Simulation summary

Within DFT (PBEsol), BiCoS (space group Pmn21) is found to have a lowest zone-center optical phonon frequency (negative if imaginary) of 85.34 cm^-1.
wolframite-type O4ScTa (space group P2/c) (-3% uniaxial strain along [010], other dimensions held) was studied in GW (G0W0 from HSE06), where its calculated minimum direct band gap equals 6.554 eV.
Within r2SCAN meta-GGA, AsIn4P2Sb (space group I-4) is found to have an electron effective mass m* of 0.03 mₑ.
Within r2SCAN meta-GGA, AsBi3Ga2In2 (space group Pmm2) is found to have a density of electronic states g(E) within roughly 0.2 eV on either side of the Fermi level of 0.065 states/eV per atom.